DFT results

Compound & System & Method & Remark & Core-level Mo 3d5/2 binding energy (from the Fermi level, calibrated to one measured line) [eV] & Core-level Mo 3d5/2 binding-energy shift (relative to the substrate's own line) [eV] \\
\hline
bare Mo(110) & surface Mo atom (bonded to H and 10 Mo, and to C of the adsorbate; 0.1 Å above the adsorbate-free surface's top heavy atom; one of 2 alike) beside reacted SiH2(NEt2)2 (split into C8H21N2Si (on Mo) and H (on Mo)), coverage 0.65 per nm² & PBEsol ΔSCF on r²SCAN+rVV10 geometries & its lab check passed, but had no case like this; other products may be lower & 227.80 & -0.09 \\